First-principles data

We ran HSE06 on Ir$_2$NiSi$_6$ (space group P-3m1, No. 164) and found that its E$_f$ is -0.5 eV atom⁻¹.
When A15 Mo3Pt (space group Pm-3n) is calculated with TM, the N(E) within ~0.2 eV of E$_F$ is 1.035 states/eV per atom.